First-principles data

compound	symmetry	case	functional	result	measured
CaCu3O4	Pm-3n	-	r2SCAN+U	stabilization energy of the most stable spin configuration found, collinear or not, relative to the trial's own configuration 0.0 meV per magnetic atom; non-collinear energy gain ΔE at fixed cell and atomic positions 1.3 meV per magnetic atom; E(lowest collinear) − E(noncollinear) 0.0 meV per magnetic atom; energy gain of noncoplanar order over the lowest coplanar or collinear state 0.0 meV per magnetic atom; energy gain of the most stable spin configuration, collinear or otherwise, over ferromagnetic alignment 74 meV per magnetic atom; magnetization allowing for noncollinear spins 0.00 T	-
YLF (LiYF4)	-	-	DFT-r2SCAN	heat of formation -4.06 eV per atom	-
Ba2CaPb2Sn4	C2/m	-	r2SCAN+rVV10	calculated bandgap energy 0.00 eV	-
Mo7C2	Pmma	spin-unpolarized	DFT-r2SCAN	heat of formation -0.01 eV per atom	-
TiO2	P42/n	-	DFT-r2SCAN	G 21 GPa; Young's modulus of elasticity 55 GPa	TiO2 (rutile, P42/mnm): shear modulus = 115 GPa (isotropic average); TiO2 (tetragonal): Young's modulus = 283 GPa
PS3	C2	-	r2SCAN+rVV10	net spin moment 0.00 μ_B/atom	-
Li2BeCl4	I-42d	-	DFT-r2SCAN	G 8 GPa; Young's modulus of elasticity 20 GPa	-
BaSi(PO4)2	C2/m	-	diffusion Monte Carlo on cohesion (with LDA's fixed nodes)	E_coh (DMC) 5.85 eV per atom	-
Sc2Tc2O7	Fd-3m	-	DFT-r2SCAN	mass per unit volume 5.44 g/cm³; energy above the lowest-energy combination of other phases 66 meV per atom; cohesive energy per atom 6.28 eV per atom	-
Ca5TeS4	R-3m	-	the RPA on formation and cohesion (on r2SCAN's orbitals)	E_f (RPA) -2.31 eV per atom; cohesive energy E_coh from ACFDT-RPA 4.40 eV per atom	-
K2Sn2Se3	Pmmn	-	rev-vdW-DF2	mass per unit volume 3.90 g/cm³; energy above the lowest-energy combination of other phases 74 meV per atom	-
Mg2O	P4/nmm	-	DFT-r2SCAN	net spin moment 0.00 μ_B/atom	-